Crystal, Method, Remark, Result
C2H6(a) → 2 CH3(a) over the Si/Ti-terminated Ti5Si3(0001) facet, harmonic transition-state theory on RPBE//rev-vdW-DF2, "the program warned about an electronic state; its magnetic state may differ from rev-vdW-DF2's; the reactant is unbound in this method, so this means little", log10 k_fwd (s⁻¹) at 200 °C -6.3; log10 k_fwd (s⁻¹) at 300 °C -3.0; log10 k_fwd (s⁻¹) at 400 °C -0.7
the reaction HCl* → Cl* + H* on Co/Si-terminated CoSi(100), harmonic transition-state theory on optB88-vdW//rev-vdW-DF2, the same calculation in rev-vdW-DF2 missed its lab check on barriers, "log10 k_fwd (s⁻¹) at 200 °C 12.3; log10 k_fwd (s⁻¹) at 300 °C 12.4; log10 k_fwd (s⁻¹) at 400 °C 12.4; common logarithm of the rate constant of the back reaction in s⁻¹ per site, at 300 °C and unit coverages 5.0; base-10 logarithm of the reactive sticking coefficient at 300 °C 0.0"
the reaction Mo(HI)N* → MoN* + HI* on Mo/N-terminated β-Mo2N(001), harmonic transition-state theory on rev-vdW-DF2, this method missed its lab check on barriers, "log10 k_fwd (s⁻¹) at 200 °C 9.2; log10 k_fwd (s⁻¹) at 300 °C 9.8; log10 k_fwd (s⁻¹) at 400 °C 10.3; common logarithm of the rate constant of the back reaction in s⁻¹ per site, at 300 °C and unit coverages 11.1"
TiCl2* ⟶ TiCl* + Cl* at the Al-terminated (110) facet of γ-phase TiAl, harmonic transition-state theory on rev-vdW-DF2, this method missed its lab check on barriers, "log10 k_fwd (s⁻¹) at 200 °C 3.3; log10 k_fwd (s⁻¹) at 300 °C 4.9; log10 k_fwd (s⁻¹) at 400 °C 6.0; common logarithm of the rate constant of the back reaction in s⁻¹ per site, at 300 °C and unit coverages 11.4"